First-principles data

Compound; Space group; System; Functional; Energy relative to the unstrained cell [meV/atom]; Shear stress [GPa]
rhombohedral Al2Ga3P2Sb3; R3m; +6.75% shear deformation between [11-20] and [1-100]; r2SCAN meta-GGA; 15.72; 2.892